Simulation summary

Al1 As3 Ga1 In1 (space group Pmm2) / PBEsol (remark: doubtful: it includes the strain energy of another functional's geometry) / total energy minus that of the Cm configuration in which 71% of pairs are unlike: -0.866 meV per atom
Cd3 S1 Se1 Te1 (space group Cc) / PBE+D3(BJ) / total energy minus that of the Cm configuration in which 71% of pairs are unlike: -0.600 meV per atom